First-principles data

Compound  Symmetry  System  Method  Remark  Result
TiCu<sub>2</sub>Al  Fm-3m  -  LDA (VWN)  -  electronic density of states near the Fermi level (within about 0.2 eV) 0.425 states/eV per atom; average v<sub>F</sub> 4.947 10⁵ m/s
WSeTe  P-3m1  C2/m order with 10% unlike pairs  r²SCAN+D3(BJ)  -  volume 23 Å³/atom
FePtGa2  P4/mmm  -  SevenNet-0 (machine-learned potential)  without LO-TO splitting  highest Γ-point phonon frequency 194 cm⁻¹
LiMgSc<sub>8</sub>Cd<sub>2</sub>Zn<sub>4</sub>  P2/m  -  MACE-MPA-0 (machine-learned potential)  -  formation energy per atom -0.2 eV/atom
nitinol  R-3m  -  r²SCAN+rVV10  -  electronic density of states near the Fermi level (within about 0.2 eV) 1.007 states/eV per atom; average v<sub>F</sub> 2.114 10⁵ m/s; energy per atom referenced to the P4/nmm structure 214.4 meV per atom
Mo<sub>2</sub>Cr<sub>3</sub>C<sub>2</sub>  C2/m  -1.2% uniaxial strain along [100]  SevenNet-l3i5 (machine-learned potential)  -  volume 11 Å³/atom
In<sub>4</sub>BPSb<sub>4</sub>  R3m  -  PET-OMat-S (machine-learned potential)  -  volume 32 Å³/atom
La<sub>3</sub>Li<sub>2</sub>Sn<sub>2</sub>  Immm  +1.2% biaxial strain in the (001) plane  DFT-PBEsol  -  electronic density of states near the Fermi level (within about 0.2 eV) 1.022 states/eV per atom; strain energy 1.445 meV per atom; mean in-plane normal stress in the tension-positive convention 0.753 GPa